Compound  Space group  System  experiment  Method  Remark  Heat of formation [eV per atom]
niobium mononitride  Fm-3m, No. 225  -  NbN (ε, hexagonal, P63/mmc): formation enthalpy -234 kJ/mol  revPBE  doubtful: it includes the strain energy of another functional's geometry  -0.8
diiron arsenide  P4/nmm, No. 129  ferromagnetic  -  DFT-PBEsol  -  -0.1
In2MnFeO6  P-6m2  -  -  DFT-PBEsol  -  -1.6
Cs$_2$CdHgF$_6$  Fm-3m, No. 225  -  -  DFT-r2SCAN  doubtful: it includes the strain energy of another functional's geometry  -2.5
CdSn5Se6  Pmm2  -  -  rVV10  -  -0.5
GeSi$_5$  P-6m2, No. 187  -  -  MACE-MPA-0 (machine-learned potential)  -  0.0
CdTiO3  R3c  -  CdTiO3 (phase not stated): formation enthalpy -1231.8 kJ/mol (298 K)  vdW-DF2  -  -2.6
NbW$_3$S$_5$Se$_3$  Pm, No. 6  -  -  PBE+D3(BJ)  -  -0.8
CSi$_2$O$_6$  C2, No. 5  -  -  SevenNet-l3i5 (machine-learned potential)  -  -2.1
Al$_4$TeSe$_2$S  P3m1, No. 156  -  -  PBE+D3(BJ)  -  -0.6
Hf$_3$GeSn$_2$  P-6m2, No. 187  -  -  DFT-PBE  -  -0.2
TaZr$_2$W$_4$Al  P4/mmm, No. 123  -  -  DFT-PBE  -  0.2
TiWC2  P4/mmm  -  -  DFT-PBE  -  -0.5
Li2VO2  C2/m  -  -  DFT-PBE  doubtful: it includes the strain energy of another functional's geometry  -1.9
Mg$_2$SbS$_2$  P6$_3$/mmc, No. 194  -  -  r2SCAN+D3(BJ)  -  -0.7
Ta$_4$C$_3$  R3m, No. 160  -  -  MACE-MPA-0 (machine-learned potential)  -  -0.6